DFT results

| formula | symmetry | system | theory | remark | result |
|---|---|---|---|---|---|
| ordered Cs$_{0.5}$Rb$_{0.5}$HI$_{2}$ | I422 | - | TPSSh | - | volume 43.3 Å³/atom |
| BaZrSe$_{3}$ | Cmmm | at the lattice parameters of BaZrS$_{3}$ | DFT (r2SCAN) | without LO-TO splitting | top optical phonon 297 cm-1 |
| Cs$_{2}$MoOBr$_{5}$ | I4mm | - | MACE-MPA-0 (machine-learned potential) | without LO-TO splitting | top optical phonon 877 cm-1 |
| SrMnIrAs2 | F222 | - | DFT (r2SCAN) | - | energy of formation -0.76 eV/atom |